Computed values

DFT (r2SCAN) predicts that the scandium indium nitride ScInN₂ in P4/mmm has a mass density of 6.471 g cm⁻³, an average distance from each atom to its closest neighbor of 2.285 Å, an average nearest-neighbor distance around Sc (CN = 6) of 2.292 Å and an average nearest-neighbor distance around In (CN = 6) of 2.292 Å.